DFT results

Within r2SCAN+rVV10, a free-standing (001) film of 6 cation layers cut from polar orthorhombic (Pca21) HfO2 (polar axis c, 1×2 cell, with 2 × (OH⁻ added on the positive face and H⁺ added on the negative face), doped with 1 Y for Hf and 1 interstitial H per 52 Å² cell, dopants in the outermost cation layer at the polarization's positive face) (remark: not checked against measurements) is found to have a mean CN_eff(Y) of 4.8, a mean distance from Y to its bonded neighbours of 2.241 Å, a mean QTAIM charge of Y of 2.25 e, a nearest Y–H separation of 4.76 Å and an average change in host bond vectors far from the dopant sites of 0.01 Å.
Within r2SCAN+rVV10, a vacuum-separated ZrO2 (101) slab containing 6 cation planes and constructed from the tetragonal structure (space group P42/nmc) (indexed on a 3.6 × 3.6 × 5.2 Å cell, 1×2 cell, bare, doped with 2 Y for Zr and 1 O vacancy per 91 Å² cell, dopants in the outermost cation layer) (remark: not checked against measurements) is found to have a mean CN_eff(Y) of 6.45, a mean distance from Y to its bonded neighbours of 2.336 Å, a mean QTAIM charge of Y of 2.26 e, a distance between the two closest Y atoms of 7.13 Å, a shortest Y–vacancy distance d(Y–V_O) of 4.12 Å and an average change in host bond vectors far from the dopant sites of 0.03 Å.
a vacuum-separated Hf0.5Zr0.5O2 (-111) slab containing 6 cation layers and constructed from the monoclinic structure (space group P21/c) (Hf and Zr in alternate planes, bare, doped with 2 Y for Hf and 1 O vacancy per 44 Å² cell, dopants in the outermost cation layer) was studied in r2SCAN+rVV10 (remark: not checked against measurements), where its mean CN_eff(Y) equals 5.45, its mean distance from Y to its bonded neighbours equals 2.253 Å, its mean QTAIM charge of Y equals 2.23 e, its distance between the two closest Y atoms equals 3.50 Å, its shortest Y–vacancy distance d(Y–V_O) equals 2.13 Å and its average change in host bond vectors far from the dopant sites equals 0.00 Å.